Computed values

DFT-PBEsol predicts that P diffusion along the Σ11 (113)[1-10] symmetric tilt grain boundary in fcc Cu (remark: the same calculation in r2SCAN missed its lab check) has a P–V pair migration energy along [11̄0] (Cu sites) of 0.55 eV, a P–V pair migration energy along [332̄] (Cu sites) of 0.83 eV, a phosphorus interstitial or interstitialcy migration barrier in the [11̄0] direction of 1.44 eV and a phosphorus interstitial or interstitialcy migration barrier in the [332̄] direction of 1.65 eV.